Simulation summary

crystal; symmetry; theory; volume [Å³/atom]
V4GaC2P; P-6m2; PET-OMAD-S (machine-learned potential); 11.2